DFT results

[LDA] rhombohedral GaAsO3 [R3m] (remark: doubtful: the cell is unstable against strain in DFT): compression modulus = 111 GPa
[HSE06] orthorhombic AgKO2 [Pmmm], under biaxial strain of -3% in the (001) plane, other dimensions fixed: mean nearest-neighbour distance = 2.180 Å, minimum distance from O to its nearest neighbors = 1.976 Å, longest O–X distance (X = first-shell neighbor) = 1.976 Å
[r²SCAN] tetragonal IrSrGe3 [I4mm], under uniaxial strain of +1.5% in the [110] direction, other dimensions fixed: mean nearest-neighbour distance = 2.615 Å, minimum distance from Sr to its nearest neighbors = 3.290 Å, longest Sr–X distance (X = first-shell neighbor) = 3.558 Å
[optB88-vdW] Rb2LiCdF6 [Fm-3m], +1% biaxial strain in the (001) plane: electronic density of states near the Fermi level (within about 0.2 eV) = 0.878 states/eV per atom, strain energy = 0.816 meV atom⁻¹, average of the two in-plane principal stresses (tension taken as positive) = 0.667 GPa
[vdW-DF2] triclinic KSeO4 [P-1], +1.5% uniaxial deformation along [100]: electron band mass = 1.16 mₑ
[PET-OMat-S (machine-learned potential)] tetragonal BiAu3Se4 [I-42m]: E_form = -0.02 eV/atom
[r²SCAN] tetragonal Ti3ScP2 [I4mm]: elastic modulus C33 = 292.2 GPa, elastic modulus C44 = 94.31 GPa, polycrystalline Poisson's ratio ν (Hill average) = 0.246, polycrystalline longitudinal elastic wave velocity v_l = 7.495 km/s, polycrystalline transverse sound velocity = 4.351 km/s, elastic Debye temperature θ_D = 575.1 K
[r²SCAN] TaMoCN [P63mc], P3m1 order with 25% unlike pairs: atomic volume = 10.7 Å³ per atom